Computed values

bare a-Al2O3 surface, surface Al atom (bonded to 3 O, and to S of the adsorbate; 0.2 Å below the adsorbate-free surface's top heavy atom) beside intact adsorbed EtSH, at a coverage of 0.90/nm² | HSE06 ΔSCF on r2SCAN+rVV10 geometries (remark: its lab check passed, but had no case like this; one small patch, and a learned potential made the glass; at best metastable, as a reacted form is lower) | core-level Al 2p3/2 binding-energy shift (relative to the substrate's own line): -0.67 eV